{"compound": "SrRu2O6", "space_group": "P-31m, no. 162", "system": "biaxial ε∥ = -1.6%, (10-10) plane", "method": "r2SCAN", "min. optical phonon freq. at Γ (imag. as negative) [cm-1]": 99.55}
{"compound": "spinel zinc gallate", "space_group": "Fd-3m, no. 227", "system": "ε_[110] = +1.5%, uniaxial", "method": "r2SCAN", "min. optical phonon freq. at Γ (imag. as negative) [cm-1]": 129.7}